Simulation summary

* ilmenite-type CdO$_{3}$Sn: DD-RSH-CAM with spin-orbit coupling calculated electronic band gap 3.91 eV; vs measured: band gap = 3.07 eV (ilmenite)
* (001)-oriented orthorhombic CScTa surface (#59): r²SCAN surface energy per unit area 1.26 J/m²
* Mn7Ru3 (P21): r²SCAN largest site-resolved magnetic moment 3.86 μ_B, magnetization 0.23 T, absolute value of the spin polarization at E$_{F}$ 1 %, energy of the lowest non-ferromagnetic order relative to the ferromagnetic state -247 meV per magnetic atom
* (102)-oriented tetragonal Ba$_{3}$Sn$_{2}$ surface (#127): r2SCAN+rVV10 surface energy per unit area 0.62 J/m²
* (100)-oriented cubic CV$_{3}$Zr$_{3}$ surface (#227): r²SCAN work function φ 3.61 eV
* orthorhombic AsAuSe (#62): r2SCAN+rVV10 B$_{0}$ 60 GPa
* orthorhombic Ga$_{3}$Th$_{2}$Zn (#69): r2SCAN+rVV10 formation enthalpy -0.67 eV per atom
* monoclinic Bi$_{16}$Ge$_{16}$IrTe$_{47}$ (#8): r2SCAN+rVV10 atomic volume 33.2 Å³/atom
* FeAl4 (Im-3m): r²SCAN average energy of a set of vacancies 1.77 eV
* ScIn15Te8Se16 (Cm): HSEsol formation enthalpy -0.61 eV per atom
* cubic Ir$_{7}$W (#225), Cu in dilute solid solution: r²SCAN copper heat of solution -1.04 eV, solution energy of Cu at the solubility limit -1.04 eV, misfit volume of Cu -2.7 Å^3, heat of solution at saturation minus that from the element 0.00 eV
* Hf3NiGe3 (C2/m), (10-1) surface, no spin: GGA-PBEsol work function φ 3.89 eV
* PrMnO4 (I41/amd), (100) surface: the study of adsorption in HSE06+D4 (starting from r2SCAN's structures) adsorption energy E$_{ads}$ of OH calculated using HSE06 with the D4 dispersion correction 1.985 eV
* tetragonal AgCuSiTe$_{4}$Zn (#82): HSE atomic volume 28.5 Å³/atom
* orthorhombic Ca$_{3}$Cu$_{2}$O$_{5}$ (#71): r2SCAN+rVV10 calculated E$_{g}$^dir 1.31 eV
* C1 Mn4(100) slab (No. 221): r²SCAN (remark: on the Mn side of (100), next to Mn) dissociative adsorption barrier of gas-phase CH$_{4}$ (r2SCAN) 0.909 eV, CH$_{4}$ dissociated-state energy with the fragments next to each other (r2SCAN meta-GGA) -0.36 eV, transition-state energy E$_{TS}$ for dissociative adsorption of CH$_{4}$ (r²SCAN) 0.91 eV